DFT results

Task: estimate the PBEsol result for the (101) surface of Hf4TaN4 (space group I4/m) (11.4 Å thick film).
Answer: surface formation energy 2.7 J m-2

Task: estimate the PBEsol result for the (100) surface of BaFeRhP2 (space group I-4m2) (5.8 Å film).
Answer: DOS within ~0.2 eV of EF 0.757 states/eV per atom, DOS spin polarization near EF -21.25 % and largest on-site spin moment 1.412 μB

Q: What does N12-SX give for a sheet of AgGaP2S6 (space group C2) (1 layer)?
A: The calculated minimum direct band gap is 2.635 eV.

Task: estimate the r2SCAN+D3(BJ) result for MgCuAgI4 (space group I-4) (remark: doubtful: it includes the strain energy of another functional's geometry).
Answer: energy of mixing ΔE_mix (reference states: MgCu2I4 and MgAg2I4, both in space group I-42m) -0.583 meV/atom

Task: estimate the r²SCAN result for TaNb3Ni4 (space group I4mm).
Answer: ρ 10.04 g/cm³, mean nearest-neighbour (NN) spacing 2.574 angstrom, a-axis length 4.458 angstrom, cell parameter along the c axis 11.55 angstrom, mean separation ⟨d⟩ between tantalum and its 14 closest neighbors 2.877 angstrom and mean separation ⟨d⟩ between niobium and its 14 closest neighbors 2.879 angstrom

Q: What does MACE-MPA-0 (machine-learned potential) give for TiCuAu8 (space group C2/m)?
A: The aggregate shear-wave velocity VS is 1.267 km s⁻¹ and the θD^el is 165.3 K.

Q: What does r²SCAN give for a neutral Al vacancy (site 1 of 3) in Ti4AgAl5 (space group P4/mmm) (40-atom cell)?
A: The DOS within ~0.4 eV of EF is 0.663 states/eV per atom.

Q: What does r²SCAN give for Yb2AgAuIn4 (space group Amm2)?
A: The G_VRH is 33.51 GPa, the polycrystalline Young's modulus (Hill) is 85.89 GPa, the energy of mixing ΔE_mix (reference states: YbAuIn2 and YbAgIn2, both in space group Cmcm) is 3.460 meV/atom, the VRH Poisson's ratio is 0.281, the longitudinal sound velocity vl (polycrystalline) is 3.341 km s⁻¹ and the aggregate shear-wave velocity VS is 1.843 km s⁻¹.

Q: What does r²SCAN give for the (001) surface of BaIn (space group Cmcm) (8.2 Å thick film)?
A: The calculated bandgap is 0.0 eV.

Q: What does MACE-MPA-0 (machine-learned potential) give for a substitutional carbon impurity at the oxygen site in La5Sn3O (space group P63/mcm) (substitution level 1/4)?
A: The substitutional energy is 5.3 eV.

Task: estimate the vdW-DF-cx result for VSn2TaSe8 (space group P2/m).
Answer: net magnetization 0.1 μ_B/atom

Task: estimate the PBEsol result for Ba2Cu3O5 (space group Cmmm).
Answer: θD^el 375.0 K

Task: estimate the BLYP result for V2Sn3Te10 (space group C2/m) (remark: doubtful: it includes the strain energy of another functional's geometry).
Answer: heat of formation 0.0 eV per atom

Q: What does HISS give for a substitutional lithium impurity at the gold site in LaAuCuGa2 (space group Cmme) (substitution level 1/6)?
A: The DOS within ~0.4 eV of EF is 0.434 states/eV per atom.

Task: estimate the r2SCAN-L result for MgLa2Y (space group P4mm).
Answer: DOS within ~0.4 eV of EF 1.338 states/eV per atom

Q: What does r²SCAN give for a substitutional cadmium impurity at the gallium site in Zn2GaNO2 (space group Cmc21) (substitution level 1/6)?
A: The substitutional energy is 3.9 eV.

Task: estimate the HSE06 result for Ag2Cu3F8 (space group C2/m).
Answer: net magnetization 0.2 μ_B/atom

Q: What does PBEsol give for a substitutional zinc impurity at the titanium site in Ti2Ag (space group I4/mmm) (substitution level 1/18)?
A: The DOS within ~0.4 eV of EF is 0.773 states/eV per atom.

Task: estimate the r²SCAN result for Fe3Co2Pt4Ni (space group Pmm2).
Answer: DOS within ~0.4 eV of EF 0.684 states/eV per atom, DOS spin polarization near EF -55.93 % and largest on-site spin moment 3.193 μB

Q: What does PBEsol give for a substitutional cadmium impurity at the palladium site (10-fold site) in ScPdSn (space group P-62c) (substitution level 1/12) (remark: doubtful)?
A: The substitutional energy is 1.5 eV.

Q: What does r²SCAN give for Mg substituting for In in CaInGaF6 (space group P312) (25% Mg)?
A: The total spin moment ms of the cell is 0.999 μB.

Q: What does SCAN+rVV10 give for Ga5PAs3Sb (space group Imm2)?
A: The CBM effective mass is 0.04 m0.

Task: estimate the HSE06 result for the (001) surface of LiScSi2O6 (space group C2/c) (10.1 Å thick film).
Answer: mean nearest-neighbour (NN) spacing 1.668 angstrom, vertical distance between the film's topmost and bottommost nuclei 9.404 angstrom and minimum atomic pair distance r_min 1.560 angstrom

Task: estimate the r²SCAN result for a neutral germanium vacancy defect (next to 3 Ge and 1 Si) in SnGe5Si8 (space group Cm) (42-atom supercell).
Answer: largest host-atom relaxation distance 2.103 angstrom